DFT results

vapor-phase protonolysis MeCpRh(chd) + PH3 → Rh(PH2)(chd) + MeCpH, MeCpH: 1-methylcyclopentadiene, chd: 1,3-cyclohexadiene by transition-state theory with Eckart tunneling on ωB97M-V//ωB97X-D3(BJ) (remark: this method missed its lab check on rates) → log10 k_HPL at 100 °C (k in cm³/molecule/s) -32.9, log10 k_HPL at 200 °C (k in cm³/molecule/s) -28.8, log10 k_HPL at 300 °C (k in cm³/molecule/s) -26.1, log10 k_HPL at 400 °C (k in cm³/molecule/s) -24.2
amorphous In-Ga mixed oxide with a molar In-to-Ga ratio of 2:1, O atom (bonded to 3 In; 1.80 Å from the defect) at interstitial H (charge +1; as a hydroxyl; nearest metals In at 2.5 Å, In at 2.5 Å, In at 2.8 Å, In at 3.0 Å and In at 3.1 Å) by LAK on r2SCAN geometries (remark: such values missed their lab check; a learned potential made the glass; the sign means little, as η is near 1) → C_Q(¹⁷O) -2.51 MHz
isolated Cl adatom on Ru(10-10) by RPBE (remark: the same calculation in r2SCAN+rVV10 missed its lab check on barriers; the slab's magnetism may be an artefact) → activation energy for adatom hopping along the easiest direction 0.501 eV
an extra Na atom in amorphous Ta2N, relaxed from the largest voids, mean over sites by RPBE on r2SCAN geometries (remark: the same calculation in r2SCAN missed its lab check; a learned potential made the glass; the glass settled further at some sites; a lower path may be missing; an estimate, as the glass settled further at some sites; single hops understate the barrier to diffusion) → solution energy at the saddle point of the lowest-barrier hop, relative to bulk Na 4.12 eV
cubic diamond (carbon), arsenic-carbon pair (As_C–C_i), charge 0, spin 1/2, about Cs symmetry, nucleus: C with 4 C at 1.45 to 1.59 Å, 2.27 Å from the atom with the most spin, mean of 2 alike by r2SCAN on HSE06 geometries (remark: its atoms moved far from the named sites) → ∫(ρ↑ − ρ↓) dV over the atom's Voronoi cell 0.029 electrons
aminated m-HfO2(001) carrying 3.8 μ2-NH2 and 3.8 μ2-OH per nm², band of the O-H stretch of hydrogen-bonded OH bonded to two Hf (3 modes per cell) at the reacting site before the step N-H* + HfCl4 → N-HfCl3* + HCl, cell covering 1.1 square nanometres by GGA-PBEsol (remark: not checked against measurements) → IR band intensity per simulation cell (electric field along the surface normal) 3.7 km/mol
niobium disilicide (NbSi2) [No. 180], hafnium diffusion by exchange with a vacancy, replacing niobium, with a niobium-site vacancy as its partner by optB86b-vdW on r2SCAN geometries (remark: not checked against measurements) → solute–vacancy binding energy (positive = attractive) 0.12 eV
titanium carbide (TiC) [No. 225], interstitial argon (Ar_i) diffusion, Ar_C at rest (C ejected), p(Ar) = 1 bar, infinite dilution, compound formation suppressed by RPBE + harmonic transition-state theory on rescaled r2SCAN geometries and vibrations (remark: not checked against measurements; the lowest interstitial has a host atom off its site, which may take a high barrier to reach; the small cell strains the saddle, raising its energy; a lower path may have been missed) → log10 permeability in atoms/(m·s) at 100 °C -174.4, log10 permeability in atoms/(m·s) at 400 °C -89.2, log10 permeability in atoms/(m·s) at 800 °C -49.7
amorphous Ga-Zn mixed oxide with a molar Ga-to-Zn ratio of 1:1, O atom (bonded to 1 Ga and 2 Zn; 3.13 Å from the defect) at an O vacancy (charge 0; the missing O was bonded to 2 Ga and 1 Zn; nearest metals Ga at 1.6 Å, Zn at 1.7 Å, Ga at 2.8 Å, Zn at 3.0 Å and Ga at 3.2 Å) by LAK on r2SCAN geometries (remark: such values missed their lab check; a learned potential made the glass) → C_Q(¹⁷O) 5.39 MHz
amorphous In-Zn mixed oxide with a molar In-to-Zn ratio of 1:2, O atom (bonded to 3 In and 1 Zn; 2.26 Å from the defect) at interstitial H (charge +1; as a hydroxyl; nearest metals In at 2.5 Å, In at 2.5 Å, In at 2.6 Å, In at 2.7 Å and In at 3.5 Å) by r²SCAN (remark: not checked against measurements; a learned potential made the glass; includes a lasting rearrangement of the glass; without the cell's charged background, about 0.2 eV higher per unit of positive charge; with the core hole its sign may differ) → O 1s binding energy shift in the initial-state approximation, relative to the O mean in the pristine film 0.10 eV, initial-state O 1s core-level binding energy shift relative to the same atom in the defect-free structure 0.11 eV
beta-gallium oxide, calcium-zinc pair (Ca_Ga–Zn_Ga), most stable geometry for each charge state by HSE (remark: not checked against measurements) → relaxation volume of the defect with charge -1, electron chemical potential at the VBM 16.0 Å^3, relaxation volume in charge state -1 with the Fermi level at the conduction band minimum 8.5 Å^3
p(2×2) asymmetric-dimer phase of clean Si0.5Ge0.5(100), O atom (bonded to 2 Si of the surface) of adsorbed atomic O, adsorbate coverage of 0.82 per nm² by r2SCAN+rVV10 (remark: one random arrangement of the alloy; a bond of the surface opens) → shortest O–Si bond length to the surface 1.62 Å, distance from O to the farthest surface Si atom bonded to it 1.68 Å, height relative to the topmost heavy atom of the surface before adsorption -0.6 Å
initially bare (100) surface of NbN after N→O exchange of 1.3 per nm², removal of one surface atom as NbO(g), simulation cell with a 0.78 nm² cross-section parallel to the surface by RPBE//r2SCAN+rVV10 (remark: not checked against measurements; a rebuilt layer, which a real surface needn't reach; an upper bound) → lowest removal energy found among the sites, with any ligands supplied by the surface 6.08 eV
tetragonal magnesium fluoride, iridium substituting for magnesium, dopant-favourable growth limit, (Δμ_Ir, Δμ_Mg) = (0, -7.32) eV with respect to the elements by r2SCAN with HSE06 band edges (remark: not checked against measurements) → formation energy at the VBM for charge state +1 -3.17 eV, formation energy at the VBM for charge state 0 2.45 eV, formation energy at the VBM for charge state -1 9.96 eV, formation energy at the VBM for charge state -2 18.55 eV, defect formation enthalpy with the Fermi energy at midgap 1.56 eV
h-boron nitride [No. 194], aluminum-beryllium pair (Al_B–Be_B), at the measured lattice, charge -1, atom: Be with 3 N at 1.55 to 1.62 Å, part of the defect by r²SCAN → ground-state partial charge on beryllium from Bader analysis 1.67 e
SiH3I adsorbed on Sc/Si-terminated ScSi(010) (axes c < a < b) by rev-vdW-DF2 (remark: a pose with a barely broken bond is lower; some starts fell apart, so it may be short-lived) → shortest adsorbate-to-substrate Si–Sc bond distance 2.74 Å, d_min(Si_ads-Si_surf) 2.88 Å, shortest adsorbate-to-substrate H–Sc bond distance 1.98 Å, shortest adsorbate-to-substrate I–Sc bond distance 3.23 Å, longest Si–H bond in the adsorbed species 1.67 Å, d(Si–I) in the adsorbate 2.82 Å